First-principles data

Compound & Symmetry & Case & Method & Remark & Conduction band minimum below the vacuum level [eV] & measured \\
\hline
EuH2 (europium(II) hydride) & Pnma & (001) slab, 13.8 Å film & DFT-HSE06 & - & 1.15 & - \\
Hf4ZrS4Se6 & Cm & sheet, 1 layer & DFT (LDA) & - & 5.36 & - \\
CaZn2P2 & P-3m1 & (10-11) surface, 6.1 Å film & DFT (LDA) & - & 4.17 & - \\
Sc2Ga3AlN6 & Cmmm & (010) slab, 12.8 Å film & DFT-HSE06 & - & 2.72 & - \\
CaYO2Cl & C2/m & (010) slab, 7.9 Å film & TM & - & 1.84 & - \\
CdSn4Te5 & I4 & (110) slab, 7.0 Å film & DFT-r2SCAN & - & 3.79 & - \\
C3NH5Br & P-1 & 2D sheet, 1 layer & DFT (LDA) & - & 3.32 & - \\
W2Mo3S9Se & - & sheet & HISS & doubtful & 4.01 & - \\
BaAgP & P63/mmc & (11-20) surface, 11.1 Å film & DFT-r2SCAN & - & 2.91 & - \\
Hg3STe2 & Cmc21 & (100) slab, 20.0 Å film & DFT-PBEsol & - & 4.78 & - \\
RaAs2O6 & P-31m & (10-11) surface, 10.4 Å film & DFT-HSE06 & - & 2.87 & - \\
Lu4Hf3O12 & P-1 & (110) slab, 7.8 Å film & DFT-r2SCAN & - & 1.98 & - \\
PbTe (lead(II) telluride) & P63/mmc & (11-20) slab, 13.5 Å film & DFT-PBEsol & - & 3.95 & PbTe (Fm-3m): electron affinity = 4.6 eV \\
Ce2N2Se & P-3m1 & (10-11) surface, 15.1 Å film & DFT-PBEsol & - & 1.87 & - \\
ordered LiTe0.5S1.5 & P21/c & (001) slab, 7.7 Å film & DFT-PBEsol & - & 4.40 & - \\
Pt3SeS5 & - & point defect Sb(Pt) (next to 6 S) in a sheet, 1 in 9 & DFT-r2SCAN & doubtful & 4.57 & - \\
ordered SnS1.5Se0.5 & Cm & 2D sheet, 1 layer & DFT (LDA) & doubtful & 5.64 & - \\
V3PO7 & - & thin film exposing the (11-20) face, about 8 Å thick (on the ordered crystal's own axes) & PBEsol+U & - & 3.68 & - \\
Cd5SSe3Te & R3m & (11-20) slab, 6.5 Å film & DFT-PBEsol & - & 4.08 & - \\
ordered HgSe0.5Te0.5 & Pmn21 & (100) slab, 9.0 Å film & DFT-PBEsol & - & 4.50 & - \\
Ge3Se2Te & P21/m & (010) slab, 4.0 Å film & DFT (LDA) & - & 3.92 & - \\
Ag2SiS3 & Cmc21 & (100) slab, 5.7 Å film & HSE12s & - & 3.19 & - \\
ordered In0.5Al0.5N & Pna21 & (010) slab, 16.6 Å film & DFT-PBEsol & - & 4.31 & - \\
CdIn4As4Se & R3m & (11-20) surface, 8.6 Å film & DFT-HSE06 & - & 3.94 & - \\
BaSbO2Cl & Cmcm & (100) surface, 5.8 Å film & r2SCAN+D3(BJ) & - & 3.40 & - \\
BaNiF6 (barium hexafluoronickelate(IV)) & - & thin film exposing the (11-20) face, about 11 Å thick & DFT-HSE06 & - & 6.85 & - \\
Bi2SSe2 & R3m & 2D sheet, 3 layers & optB86b-vdW & doubtful & 6.12 & - \\
HgSnS & P21/m & (010) slab, 9.9 Å film & DFT-r2SCAN & - & 3.99 & - \\
Rb3TaSe2Po2 & Fmm2 & (110) slab, 21.2 Å film & DFT (LDA) & doubtful: the cell isn't fully relaxed & 3.49 & - \\
ordered WS1.5Se0.5 & P21/m & 2D sheet, 2 layers & rev-vdW-DF2 & - & 3.87 & - \\
Cs2SnCl6 (cesium tin(IV) chloride) & P-3m1 & (10-10) slab, 18.7 Å film & DFT-HSE06 & - & 3.06 & - \\
CsYSnCl6 & P312 & (11-20) slab, 14.3 Å film & DFT-PBEsol & - & 2.69 & - \\